crystal	space group	system	theory	strain energy [meV atom⁻¹]	mean biaxial stress (tension positive) [GPa]
ideal beta-cristobalite GeO2	Fd-3m	-1% biaxial strain in the (110) plane	PET-OMat-S (machine-learned potential)	2.171	-1.649